HSE predicts that Mg₂Hf₃Zr₂O₁₂ (P-1, triclinic) has a computed band gap of 5.93 eV.